DFT results

Within DFT-r2SCAN, AlB2-type TiB2 (space group P6/mmm) (+3.6% uniaxial strain along [11-20]) is found to have a density of states within about 0.2 eV of the Fermi energy of 0.129 states/eV per atom, an energy difference ΔE with respect to the unstrained lattice of 21.07 meV atom⁻¹ and a σ_uniaxial (tensile > 0) of 21.54 GPa.

Within DFT-r2SCAN, AgSn (space group P4mm) (remark: doubtful) is found to have a density of states within about 0.2 eV of the Fermi energy of 0.305 states/eV per atom and a total energy with respect to the CsCl structure type of -57.88 meV atom⁻¹.

Within DFT-PBEsol, Ru2BaGe2 (space group Fddd, no. 70) (biaxial ε∥ = +3%, (010) plane) is found to have a density of states within about 0.2 eV of the Fermi energy of 0.298 states/eV per atom, an energy difference ΔE with respect to the unstrained lattice of 18.61 meV atom⁻¹ and an average in-plane stress (tensile positive) of 4.543 GPa.

Al2Pd5Y (space group I4/mmm, no. 139) (20 GPa) was studied in LAK, where its density of states within about 0.2 eV of the Fermi energy equals 0.228 states/eV per atom.

Sn4Pd (space group Ccce, no. 68) (+1% uniaxial strain parallel to [100]) was studied in LAK (remark: doubtful), where its density of states within about 0.2 eV of the Fermi energy equals 0.365 states/eV per atom.

Within DFT-HSE06, Al3PtRu2 (space group P4/mmm, no. 123) (10 GPa) is found to have a density of states within about 0.2 eV of the Fermi energy of 0.193 states/eV per atom.

Ti3CoPd2Ge3 (space group Amm2) (+1% biaxial strain in the (001) plane) was studied in DFT-PBEsol, where its density of states within about 0.2 eV of the Fermi energy equals 0.819 states/eV per atom, its energy difference ΔE with respect to the unstrained lattice equals 1.895 meV atom⁻¹ and its average in-plane stress (tensile positive) equals 2.476 GPa.

Within TPSS, Mg2Ir3Ga (space group R-3m) is found to have a density of states within about 0.2 eV of the Fermi energy of 0.889 states/eV per atom.

Within DFT-PBEsol, LiIr2CuO6 (space group R3) (on the lattice of LiIr2AgO6) is found to have a density of states within about 0.2 eV of the Fermi energy of 0.679 states/eV per atom.

Within DFT-r2SCAN, L12 Co3Ti (space group Pm-3m, no. 221) (+1.6% uniaxial strain parallel to [111]) (remark: doubtful) is found to have a density of states within about 0.2 eV of the Fermi energy of 0.820 states/eV per atom, a ⟨vF⟩ of 2.799 10⁵ m/s, a degree of spin polarisation around EF of -92.78 %, a maximum local spin moment of 1.298 Bohr magnetons, an energy difference ΔE with respect to the unstrained lattice of 3.083 meV atom⁻¹ and a σ_uniaxial (tensile > 0) of 5.293 GPa.

CoRu6Mo (space group Cmm2, no. 35) (uniaxial ε_[010] = +1.6%, ε⊥ = 0) was studied in DFT-r2SCAN, where its density of states within about 0.2 eV of the Fermi energy equals 0.985 states/eV per atom, its energy difference ΔE with respect to the unstrained lattice equals 6.096 meV atom⁻¹ and its σ_uniaxial (tensile > 0) equals 9.209 GPa.

ordered Hf0.25Ti0.75Ge (space group Pmmm, no. 47) (applied [100]–[010] shear of +1.12%) was studied in LAK, where its density of states within about 0.2 eV of the Fermi energy equals 0.438 states/eV per atom.